First-principles data

At the GGA-PBEsol level, orthorhombic VNa3S2Se2 (space group Cmm2, No. 35) shows a B0 of 9 GPa.
At the GGA-PBEsol level, trigonal MoW2TaP4 (space group P3m1, No. 156) shows a B0 of 241 GPa.
At the GGA-PBEsol level, tetragonal Zn2IrCd (space group I-4m2, No. 119) shows a B0 of 154 GPa.
At the GGA-PBEsol level, tetragonal Hg2NiRh (space group P4/mmm, No. 123) shows a B0 of 164 GPa.
At the SevenNet-l3i5 (machine-learned potential) level, trigonal TiSc (space group P-3m1, No. 164) (2 + 2 superlattice) shows a B0 of 96 GPa.
According to r²SCAN+D3(BJ), triclinic Sc2AsPSe8 (space group P1, No. 1) has a B0 of 33 GPa.
At the PET-MAD-S 1.6 (machine-learned potential) level, trigonal Sn5Ge4Si3 (space group P3m1, No. 156) shows a B0 of 56 GPa.
According to GGA-PBEsol, tetragonal Ga2CuIr2CoTi2 (space group P-4m2, No. 115) has a B0 of 209 GPa.
At the SevenNet-0 (machine-learned potential) level, monoclinic Na2HOCl (space group P21/m, No. 11) shows a B0 of 24 GPa.
At the LDA level, hexagonal Cd2Sc (space group P6/mmm, No. 191) shows a B0 of 82 GPa.
At the PET-OMat-S (machine-learned potential) level, tetragonal ZnRu2Sc3 (space group P4/mmm, No. 123) shows a B0 of 102 GPa.
At the GGA-PBEsol level, Y3Se2SF3 (space group R32) shows a B0 of 103 GPa.
At the PET-OMAD-S (machine-learned potential) level, tetragonal Pd2Au3 (space group I4/mmm, No. 139) shows a B0 of 175 GPa.
According to PET-MAD-S 1.6 (machine-learned potential), monoclinic ordered WSi0.75Ge0.25 (space group C2/m, No. 12) has a B0 of 183 GPa.
According to GGA-PBEsol, cubic RbLiSO4 (lithium rubidium sulfate) (space group F-43m, No. 216) has a B0 of 43 GPa.
At the GGA-PBEsol level, tetragonal RhTa (space group P4/mmm, No. 123) shows a B0 of 262 GPa.
At the r²SCAN level, orthorhombic ordered Hf0.5Zr0.5O2 (space group Pmn21, No. 31) shows a B0 of 249 GPa.
At the MACE-MPA-0 (machine-learned potential) level, TiSiO4 (space group I-4m2) shows a B0 of 207 GPa.
According to GGA-PBEsol, monoclinic HfSiC2 (space group Cm, No. 8) has a B0 of 174 GPa.
At the SevenNet-l3i5 (machine-learned potential) level, ZrVW2 (space group P4/mmm) (remark: doubtful: it relaxed to a cell whose proportions differ from the given one's by over 8%) shows a B0 of 188 GPa.
At the GGA-PBEsol level, CuAu-ordered silver indium selenide shows a B0 of 54 GPa. As measured, AgInSe2 (chalcopyrite, I-42d) has a bulk modulus of 42 GPa.
According to GGA-PBEsol, tetragonal CdNaKTe2 (space group I-4m2, No. 119) has a B0 of 19 GPa.
At the PET-MAD-S 1.6 (machine-learned potential) level, tetragonal SnSr4P (space group P4/mmm, No. 123) shows a B0 of 30 GPa.
According to optB88-vdW, ZrRhBi (space group F-43m) has a B0 of 125 GPa.